DFT results

[HSE06] Bi₄GeSe₇ [P-3m1, #164]: theoretical smallest valence-to-conduction band separation at the same k-point = 0.90 eV